Calculated properties

With r²SCAN+rVV10, we obtain for CaLaMgFeO6 [Pc] a mass density of 5.34 g/cc, a formation energy ΔE_cp relative to the most competing phases of -50 meV/atom and an E_coh of 5.82 eV per atom.
Calculations on chalcopyrite-type CuPN2 with r²SCAN yield a mass density of 5.32 g/cc, a formation energy ΔE_cp relative to the most competing phases of 16 meV/atom and an E_coh of 4.48 eV per atom.
Calculations on CoW2 [P4_2/mnm, No. 136] with r²SCAN yield a mass density of 16.73 g/cc, a formation energy ΔE_cp relative to the most competing phases of 136 meV/atom, an E_coh of 6.75 eV per atom and a total DOS at the Fermi energy of 0.69 per eV per atom.
Calculations on In2(CN2)3 [R-3c] with r²SCAN yield a mass density of 3.74 g/cc, a formation energy ΔE_cp relative to the most competing phases of -2 meV/atom and an E_coh of 5.16 eV per atom.